Calculated properties

| Compound | Space group | Theory | Volume scaling exponent of the magnetic moment | Modulus of hydrostatic compression [GPa] |
|---|---|---|---|---|
| SrFe2Si2 | Fddd, no. 70 | r2SCAN | 2.28 | 62.0 |
| Ta3FeRu2 | Cmmm | r2SCAN | 1.83 | 250 |
| V3WTe7Se | R3m, no. 160 | r²SCAN+rVV10 | 0.52 | 31.1 |
| Al2Ti7O15 | P-1, no. 2 | r²SCAN+U | 0.40 | 212 |
| Mg6FeVO8 | Cmmm, no. 65 | r²SCAN+U | 0.10 | 171 |
| Y2S | P4/nmm, no. 129 | r²SCAN+rVV10 | -0.54 | 69.3 |
| La4YMg3 | P4/mmm, no. 123 | r2SCAN | 2.32 | 33.1 |
| Bi2CuTiO6 | P21/c, no. 14 | r2SCAN | 0.19 | 110 |
| Ta3VMn4 | P4/mmm, no. 123 | r2SCAN | 3.36 | 161 |
| Ti3CoAu | Cmcm, no. 63 | r2SCAN | 1.98 | 138 |
| Ni3SnS4 | C2, no. 5 | r2SCAN | 3.63 | 67.3 |
| MoCrB2 | I-4m2, no. 119 | r2SCAN | 3.99 | 273 |